Simulation summary

Within transition-state theory on r²SCAN+rVV10 with PBEsol's prefactor, a single Rh adatom at an A step (with a square microfacet), with Bi in every second site of its edge, of Rh(111) (remark: this method missed its lab check on barriers; the adatom is metastable, as it's lower once it enters or rearranges the surface; the slab's magnetism may be an artefact; the added element's arrangement is assumed) is found to have a hop frequency per pathway on the terrace at 25 °C of 1.7e+10 s⁻¹ and a hop frequency per pathway on the terrace at 100 °C of 4.4e+10 s⁻¹. a single Cu adatom at a B step (with a triangular microfacet), with Ag in every second site of its edge, of Cu(111) was studied in transition-state theory on r²SCAN+rVV10 (remark: this method missed its lab check on barriers; the adatom is metastable, as it's lower once it enters or rearranges the surface; the added element's arrangement is assumed; only a scale, as the barrier is under 3 kT), where its hop frequency per pathway on the terrace at 25 °C equals 1.6e+11 s⁻¹, its hop frequency per pathway on the terrace at 100 °C equals 2.6e+11 s⁻¹, its hop frequency per pathway on the terrace at 250 °C equals 4.7e+11 s⁻¹ and its hop frequency per pathway on the terrace at 400 °C equals 6.4e+11 s⁻¹.